| formula | space group | system | experimental value | theory | remark | result |
|---|---|---|---|---|---|---|
| trigonal La4NaKGe2Te3 | No. 156 | - | - | DFT (PBEsol) | - | formation energy -1.09 eV/atom |
| ZrGeTe | P4/nmm | (001) surface, slab: large | - | RPBE | - | adsorption energy of H by RPBE 0.73 eV; adsorption energy of OH by RPBE 0.87 eV; adsorption energy of H less that of OH by RPBE -0.15 eV |
| orthorhombic Y5Ge4Te | No. 59 | - | - | DFT (PBEsol) | - | formation energy -1.06 eV/atom |
| Li2PbZnS4 | I-4 | - | - | r2SCAN+rVV10 | - | volume 21.6 Å³/atom |
| monoclinic tricalcium tungstate | No. 14 | - | - | hybrid DFT (HSE06) | - | electronic permittivity 3.79; lowest optical vibration at Γ 77 cm⁻¹; highest vibration at Γ, with the longitudinal shift 830 cm⁻¹ |
| tetragonal Mn4WSb4 | No. 87 | - | - | a learned potential, on slabs that it relaxed and DFT didn't | - | mean surface energy of the equilibrium shape, from slabs that a learned potential relaxed and DFT didn't 0.69 J/m²; share of the equilibrium shape on its main form of face, from slabs that a learned potential relaxed and DFT didn't 65 %; flatness of the equilibrium shape, from slabs that a learned potential relaxed and DFT didn't 1; elongation of the equilibrium shape, from slabs that a learned potential relaxed and DFT didn't 1.83; sphericity of the equilibrium shape, from slabs that a learned potential relaxed and DFT didn't 0.85 |
| LiTi16Ta5C14O9 | P1 | - | - | DFT (r2SCAN) | - | density 6.87 g/cm³; energy above competing phases 27 meV/atom; cohesive energy 7.21 eV/atom; states at Fermi level 0.29 per eV per atom |
| rhombohedral Tc4Ti2Sc(02-21) surface | No. 166 | - | - | DFT (r2SCAN) | - | surface energy 2.76 J/m2 |
| tetragonal Ni2TbSb2(112) surface | No. 129 | - | - | learned potential, on a structure that it relaxed and DFT didn't | - | adsorption energy of C by a learned potential, on a structure that it relaxed and DFT didn't 2.61 eV; adsorption energy of O by a learned potential, on a structure that it relaxed and DFT didn't -0.75 eV; adsorption energy of C less that of O by a learned potential, on a structure that it relaxed and DFT didn't 3.36 eV |
| rhombohedral LuNaO2 | No. 166 | - | - | hybrid DFT (HSE06) | - | theoretical least direct gap 5.59 eV |
| K2PdSi5S12 | I4/mcm | P on S's site | - | the study of a defect (r2SCAN, against HSE06's band edges) | - | defect's formation energy in mid-gap, under the growth that favours it 2.13 eV; peak energy of the acceptor's emission 1.45 eV; defect's classical barrier to capture 1.46 eV |
| tetragonal Al3Ru2 | No. 139 | - | - | DFT (r2SCAN) | - | formation energy -0.77 eV/atom |
| cubic In8Rh3Li5(110) surface | No. 221 | - | - | DFT (r2SCAN) | on the Li3RhIn4 side of (110), C next to Rh, O to In and Li | energy of CO2's fragments side by side in r2SCAN -1.95 eV |
| orthorhombic gallium(III) sulfide | No. 36 | - | Ga2S3 (α): band gap = 3.42 eV (77 K, transmission and reflectivity) | DD-r2SCANH with spin-orbit coupling | - | theoretical band gap 3.88 eV |
| cubic OsSrBaLiO6(110) surface | No. 216 | - | - | DFT (r2SCAN) | - | work function 4.47 eV |
| triclinic Be7ZnLi8O12 | No. 1 | F(O) center | - | the study of a defect in HSE06 (with r2SCAN's lattice and size correction) | - | dopant donor level below the conduction-band bottom, by HSE06 2.02 eV; defect's acceptor level by HSE06, above the valence-band top 4.63 eV; defect's deepest level by HSE06, from the nearer band edge 2.02 eV |
| Ag6Al10B | R3m | - | - | DFT (r2SCAN) | - | density 5.73 g/cm³; energy above competing phases 76 meV/atom; cohesive energy 3.45 eV/atom; states at Fermi level 0.27 per eV per atom |
| hexagonal ZnKP | No. 194 | start: r²SCAN | - | GW (G₀W₀@r2SCAN) | - | theoretical band gap 1.90 eV |
| tetragonal Cu6SeS2 | No. 92 | - | - | DFT (r2SCAN) | - | density 6.38 g/cm³; energy above competing phases 41 meV/atom; cohesive energy 3.69 eV/atom |
| 1T-chromium diselenide | - | - | - | DFT (r2SCAN) | - | bulk modulus 41 GPa |
| tetragonal AlRu4TiSi2(111) surface | No. 123 | - | - | DFT (r2SCAN) | - | work function 4.50 eV |
| orthorhombic MgRb2O2(110) surface | No. 72 | - | - | DFT (r2SCAN) | about 1.0 eV more on a face of like energy | semilocal ionisation energy 1.48 eV; semilocal electron affinity -1.63 eV |
| trigonal Ta3Ti9NaC8O6(0001) surface | No. 157 | - | - | DFT (r2SCAN) | - | surface energy 0.35 J/m2 |
| orthorhombic AuHgTeI(012) surface | No. 51 | - | - | r2SCAN+rVV10 | - | surface energy 0.22 J/m2 |
| orthorhombic In4Pt2Zr5 | No. 65 | - | - | DFT (r2SCAN) | - | density 9.41 g/cm³; energy above competing phases 80 meV/atom; cohesive energy 5.13 eV/atom; states at Fermi level 0.61 per eV per atom |
| orthorhombic ZnMgO2 | No. 65 | - | - | SCAN | - | net magnetic moment 0.00 μB/atom |
| monoclinic Ta2Sr2Rb3Cs2O8F3 | No. 5 | - | - | DD-RSH-CAM with spin-orbit coupling | - | theoretical band gap 7.77 eV |
| cubic Zn5O2F6 | No. 212 | - | - | hybrid DFT (HSE06) | - | theoretical band gap 4.05 eV |
| orthorhombic TaKB2O6 | No. 36 | - | - | DFT (PBEsol) | - | volume 15.3 Å³/atom |
| tetragonal VAl2O4(110) surface | No. 91 | - | - | r2SCAN+U | - | ionization energy 3.84 eV |
| orthorhombic IrCa2As | No. 38 | - | - | r2SCAN+rVV10 | - | formation energy -0.77 eV/atom |
| hollandite Ru6BaO12 | No. 85 | - | - | DFT (r2SCAN) | - | shear modulus 52 GPa; Young's modulus 139 GPa |